Zr3Pd2Al [P4/mmm] | r²SCAN | unit-cell edge length a: 3.076 Å | cell length c: 11.77 Å
Ti4AlAsN2 [P-6m2], neutral Al interstitial, 32-atom cell | r²SCAN | maximum host-atom displacement Δr_max: 0.856 Å
orthorhombic PtSi [Pnma], Ga substituting for Si, 25% Ga | r²SCAN | unit-cell edge length a: 5.606 Å | lattice parameter b: 3.592 Å | cell length c: 6.055 Å | doped-site bond distance d_avg, averaged over the 8 nearest neighbours: 2.645 Å | change in cell volume per atom: 0.951 %
ZrNb2Mo2 [Cmcm], (001) surface, 4.7 Å film | HSE (remark: doubtful: it includes the strain energy of another functional's geometry) | E_surf: 2.34 J m-2
TiNbSb(1 0 0) [I4mm], thickness t = 3.5 Å | vdW-DF3-opt2 | electronic density of states near the Fermi level (within about 0.2 eV): 1.122 states/eV per atom
ZrSe2I2 [C2/m] | SCAN+rVV10 (remark: doubtful: it includes the strain energy of another functional's geometry) | ΔEf: -1.15 eV/atom
TiIn2(1 0 0) [Cmmm], thickness t = 8.5 Å | GGA-PBEsol | E_surf: 1.09 J m-2
Au5Ag2Zn5 [C2/m] | r²SCAN | unit-cell edge length a: 11.93 Å | lattice parameter b: 3.884 Å | cell length c: 9.312 Å
Sb2AsS2 [C2/m], In dopant on a Sb site (In_Sb) (3-fold site), site fraction 1/12 | HSE06+D3 | calculated largest eigenvalue gap in the neighborhood of the Fermi level: 1.018 eV | calculated E_LUMO − E_HOMO: 1.018 eV
HfSnTe2 [P4mm] | BEEF-vdW | bulk modulus B: 32 GPa
CaPtGa [P-6m2], neutral Ga-on-Ca antisite defect (Ga_Ca), 36-atom cell, chemical potentials of the pure elements | r2SCAN+SOC (remark: doubtful: it includes the strain energy of another functional's geometry) | E_f: 1.71 eV
Al4PAs3 [P3m1], Si dopant on an As site (Si_As) (site 2 of 3), site fraction 1/12 | GGA-PBEsol (remark: doubtful: the moment doesn't fit the electron count, so bands are partly filled on this k-mesh) | calculated largest eigenvalue gap in the neighborhood of the Fermi level: 1.144 eV | calculated E_LUMO − E_HOMO: 0.000 eV
Sr8BiSb3O2 [Amm2] | MACE-MPA-0 (machine-learned potential) | bulk modulus B: 41 GPa
Hf3TiTe8 [R-3m], freestanding sheet, 2L | rVV10 | work function Φ: 4.97 eV
Pb5S2SeTe2(0 1 0) [Imm2], thickness t = 12.4 Å | GGA-PBEsol | calculated smallest valence-to-conduction band gap at the same k-point: 0.944 eV
Hf2VC3 [I4/mmm] | r²SCAN | unit-cell edge length a: 3.196 Å | cell length c: 13.38 Å
Ca2Ir2In, film with its surfaces parallel to the (100) planes, thickness t ≈ 10 Å (ordered-cell indices), Y substitution at the outermost Ca sites | LDA | work function Φ: 3.08 eV
Sc3PdGe3(1 0 0) [C2/m], thickness t = 9.5 Å | optPBE-vdW (remark: doubtful: it includes the strain energy of another functional's geometry) | E_surf: 1.49 J m-2
La4YAu5(1 1 0) [P4/mmm], thickness t = 7.8 Å | HSE | calculated bandgap: 0.00 eV
CdSn4Te5(1 1 0) [I4], thickness t = 7.0 Å | TASK | conduction band minimum below the vacuum level: 3.31 eV
Sr2OsH6(1 1 0) [Fm-3m], thickness t = 5.3 Å | r2SCAN+SOC | calculated smallest valence-to-conduction band gap at the same k-point: 1.967 eV
GaAlSb2(1 1 0) [I-42d], thickness t = 8.7 Å | HSE | conduction band minimum below the vacuum level: 3.86 eV
MgZnSiGeP4 [I-4] | PET-OMat-S (machine-learned potential) | elastic stiffness constant C44: 53.51 GPa | highest Γ-point phonon frequency of the simulation cell: 441.2 cm^-1 | alloy formation enthalpy from the I-4 parent compounds MgZnSi2P4 and MgZnGe2P4: 2.258 meV/atom | Poisson's ratio (Voigt–Reuss–Hill average): 0.261 | vL (polycrystal): 6.342 km s⁻¹ | aggregate shear-wave velocity VS: 3.606 km s⁻¹
V3Mo2Ru [P4/mmm], (101) surface, 11.4 Å film | HSE | calculated bandgap: 0.00 eV
CsBeF3 [P212121], (001) surface, 12.9 Å film | GGA-PBEsol | conduction band minimum below the vacuum level: 0.69 eV
LaPd4Sn2(0 0 1) [P42/mnm], thickness t = 8.5 Å | r²SCAN | electronic density of states near the Fermi level (within about 0.2 eV): 0.660 states/eV per atom
Pt3S2Se2Te2 [C2/m], (010) surface, 7.7 Å film | GGA-PBEsol | electronic density of states near the Fermi level (within about 0.2 eV): 0.404 states/eV per atom
BaPdP [P-6m2], (11-20) surface, 8.3 Å film | HSE (remark: doubtful: it includes the strain energy of another functional's geometry) | E_surf: 0.82 J m-2
Cs2NaVI6 [P-3m1] | r²SCAN (remark: doubtful: the run may have ended in a false, metastable or unconverged electronic or spin state) | electronic density of states near the Fermi level (within about 0.4 eV): 0.391 states/eV per atom | spin polarization near the Fermi level: 87.00 %
Sr5Mg(10-10) [R32], thickness t = 8.1 Å | GGA-PBEsol | electronic density of states near the Fermi level (within about 0.2 eV): 1.160 states/eV per atom
NiCu11Sn4 [Pmm2], neutral Sn-on-Cu antisite (site 1 of 6), 32-atom cell, from the pure elements | r²SCAN (remark: doubtful) | E_f: 1.60 eV
Ir4NiCuGa2 [P4/mmm], Fe substituting for Ni, 1 in 4 | GGA-PBEsol | substitution energy E_sub: -0.43 eV